Computed values

| Compound | System | Theory | Remark | Result |
|---|---|---|---|---|
| amorphous In-Ga-Zn-O (In:Ga:Zn = 1:1:2) | Ga atom (bonded to 4 O; 3.76 Å from the defect) at interstitial H (charge -1; as a hydroxyl; nearest metals Zn at 2.4 Å, Zn at 2.5 Å, Zn at 2.5 Å, Ga at 2.5 Å and Zn at 2.9 Å) | r2SCAN | such values missed their lab check; a learned potential made the glass; it may ionize in a larger cell; metals trap two of the electrons, and in HSE06 such forms are almost never as stable as charge +1 | C_Q(⁷¹Ga) -10.2 MHz; quadrupolar asymmetry parameter η_Q 0.87 |
| O₂ on Rh(211) with 1.7 hfac nm⁻² preadsorbed | 1.78 nm² cell, hfac: hexafluoroacetylacetonate | r2SCAN+rVV10//rev-vdW-DF2 | the same calculation in rev-vdW-DF2 missed its lab check on clean surfaces; an adsorbed state may be short-lived; it may split as it lands; the layer has a lower arrangement that the search missed; the search may have missed a lower arrangement of the layer; the slab's lower magnetic state isn't used; the clean surface's cell may differ in width | adsorption energy difference from the bare surface (positive if weaker) 0.20 eV |